Computed values

Task: estimate the DFT (PBEsol) result for the point defect Ru_Fe in intermetallic WFeCo2 (No. 123) (1-in-8 replacement).
Answer: density of states within about 0.4 eV of the Fermi level 0.970 states/eV per atom

Task: estimate the vdW-DF3-opt1 result for intermetallic Y2PtZn5 (No. 11).
Answer: density of states within about 0.4 eV of the Fermi level 0.500 states/eV per atom

Task: estimate the HSE06+D3(BJ) result for a neutral Se vacancy (site 2 of 5) in Ti2Sn2SSe7 (P1) (36-atom cell).
Answer: density of states within about 0.4 eV of the Fermi level 0.136 states/eV per atom

Task: estimate the OFR2 result for Te substituting for Cu in Cu3AsS4 (P-43m) (1 in 12).
Answer: density of states within about 0.4 eV of the Fermi level 0.434 states/eV per atom

Q: What does DFT-LDA give for intermetallic Cr4Sn (No. 87)?
A: The density of states within about 0.4 eV of the Fermi level is 0.799 states/eV per atom.

Q: What does HSE06 hybrid DFT give for the neutral point defect B_i in intermetallic Sc6ZnIn (No. 123) (32-atom host supercell) (remark: doubtful: the cell, or its vacuum, may be too small for this result)?
A: The density of states within about 0.4 eV of the Fermi level is 0.763 states/eV per atom.

Q: What does r²SCAN+SOC give for Co3PdSiGe3 (No. 8)?
A: The density of states within about 0.4 eV of the Fermi level is 0.532 states/eV per atom.

Q: What does r2SCAN meta-GGA give for intermetallic Hf3Mn2Ir (No. 123)?
A: The density of states within about 0.4 eV of the Fermi level is 0.635 states/eV per atom, the spin polarisation near the Fermi level is -59.45 % and the largest spin moment on one atom is 0.644 μB.

Q: What does SG4 give for BaInGa2Ge (C2)?
A: The density of states within about 0.4 eV of the Fermi level is 0.381 states/eV per atom.

Q: What does EV93 give for the neutral point defect N_i in potassium zirconium niobium oxide K3ZrNb2O9 (No. 164) (30-atom host supercell) (remark: doubtful: the average over energy may be far from the value at the Fermi level itself, and can even change the other way)?
A: The density of states within about 0.4 eV of the Fermi level is 0.102 states/eV per atom.

Task: estimate the DFT (PBEsol) result for Ag substituting for Ta in TaIrSi (Pnma) (1 in 8).
Answer: density of states within about 0.4 eV of the Fermi level 0.414 states/eV per atom

Task: estimate the r²SCAN+SOC result for the neutral point defect V_W in tungsten indium oxide WInO4 (No. 65) (24-atom host supercell).
Answer: density of states within about 0.4 eV of the Fermi level 0.544 states/eV per atom

Task: estimate the DFT (PBEsol) result for a neutral Co vacancy (site 2 of 7) in Co7Ge2Si2 (P3m1) (33-atom cell).
Answer: density of states within about 0.4 eV of the Fermi level 1.039 states/eV per atom, spin polarisation near the Fermi level -33.68 %, net spin moment of the cell 12.89 μB and largest spin moment on one atom 1.282 μB

Task: estimate the HSE06 hybrid DFT result for the point defect Au_Pt (next to 4 Al, 4 Ni and 4 Pt) in intermetallic Pt4Ni3Al2 (No. 12) (1-in-16 replacement).
Answer: density of states within about 0.4 eV of the Fermi level 0.549 states/eV per atom

Q: What does rev-vdW-DF2 give for the point defect Cl_S (site 7 of 8) in niobium tungsten sulfide NbW3S8 (No. 6) (1-in-32 replacement)?
A: The density of states within about 0.4 eV of the Fermi level is 0.234 states/eV per atom.

Task: estimate the BEEF-vdW result for the neutral point defect V_S (site 1 of 7) in W3NbS7Te (No. 156) (36-atom host supercell).
Answer: density of states within about 0.4 eV of the Fermi level 0.255 states/eV per atom

Task: estimate the rVV10 result for a neutral Ga vacancy in Mn2Ga2S5 (P-3m1) (36-atom cell) (remark: not the ground state; doubtful: the moment doesn't fit the electron count, so bands are partly filled on this k-mesh).
Answer: density of states within about 0.4 eV of the Fermi level 0.338 states/eV per atom, spin polarisation near the Fermi level 34.31 %, net spin moment of the cell 36.25 μB and largest spin moment on one atom 4.215 μB

Q: What does r2SCAN meta-GGA give for Sc4Ni5Zn (P4/mmm)?
A: The density of states within about 0.4 eV of the Fermi level is 0.611 states/eV per atom.

Q: What does DFT-LDA give for intermetallic In5Sn3 (No. 123)?
A: The density of states within about 0.4 eV of the Fermi level is 0.462 states/eV per atom.

Task: estimate the r2SCAN meta-GGA result for N substituting for C in Ti2TlC (P63/mmc) (1 in 8).
Answer: density of states within about 0.4 eV of the Fermi level 0.350 states/eV per atom

Q: What does r2SCAN meta-GGA give for the point defect In_Sn (5-fold site) in intermetallic CaRhIrSn2 (No. 129) (25% In-doped)?
A: The density of states within about 0.4 eV of the Fermi level is 0.449 states/eV per atom.

Q: What does r²SCAN+D3(BJ)-ATM give for the point defect Ga_Ge in ordered ScVGe0.5Si0.5 (No. 99) (1-in-4 replacement)?
A: The density of states within about 0.4 eV of the Fermi level is 0.651 states/eV per atom, the spin polarisation near the Fermi level is 14.83 %, the net spin moment of the cell is 4.107 μB and the largest spin moment on one atom is 0.245 μB.

Q: What does DFT-LDA give for a neutral Nb-on-Ta antisite in TiTaNbIr (F-43m) (32-atom cell)?
A: The density of states within about 0.4 eV of the Fermi level is 0.781 states/eV per atom.

Q: What does r2SCAN meta-GGA give for the neutral point defect V_Ag (next to 12 Ag) in intermetallic CrAg7 (No. 225) (32-atom host supercell)?
A: The density of states within about 0.4 eV of the Fermi level is 0.286 states/eV per atom, the spin polarisation near the Fermi level is -5.54 %, the net spin moment of the cell is 18.44 μB and the largest spin moment on one atom is 4.189 μB.

Task: estimate the DFT (PBEsol) result for intermetallic Zr6AuSn2 (No. 157).
Answer: density of states within about 0.4 eV of the Fermi level 0.974 states/eV per atom

Q: What does DFT (PBEsol) give for a neutral Sb vacancy in Ba5Ga2Sb (Fmmm) (32-atom cell)?
A: The density of states within about 0.4 eV of the Fermi level is 1.020 states/eV per atom.

Q: What does HSE06 hybrid DFT give for intermetallic RuIr (No. 8)?
A: The density of states within about 0.4 eV of the Fermi level is 0.752 states/eV per atom.

Q: What does HSE12 give for TaCrGaC (P-6m2)?
A: The density of states within about 0.4 eV of the Fermi level is 0.249 states/eV per atom, the spin polarisation near the Fermi level is 42.72 % and the largest spin moment on one atom is 2.504 μB.

Task: estimate the DFT (PBEsol) result for the neutral point defect V_La in lanthanum aluminum silicide LaAl3Si (No. 107) (25-atom host supercell).
Answer: density of states within about 0.4 eV of the Fermi level 0.460 states/eV per atom

Q: What does DFT (PBEsol) give for Sc2IrNiPt2 (C2/m)?
A: The density of states within about 0.4 eV of the Fermi level is 0.840 states/eV per atom, the shear modulus (Hill average) is 88.85 GPa, the Young's modulus (Hill average) is 232.2 GPa, the highest zone-centre vibration of the computed cell is 326.2 cm⁻¹, the Poisson's ratio (Hill average) is 0.307 and the longitudinal speed of sound in a polycrystal is 4.996 km/s.

Q: What does HSE12s give for Ni6HfGe4 (P-6m2)?
A: The density of states within about 0.4 eV of the Fermi level is 0.357 states/eV per atom.

Q: What does r²SCAN+SOC give for the point defect Zr_Sr in intermetallic SrPdSn3 (No. 107) (1-in-5 replacement)?
A: The density of states within about 0.4 eV of the Fermi level is 0.358 states/eV per atom.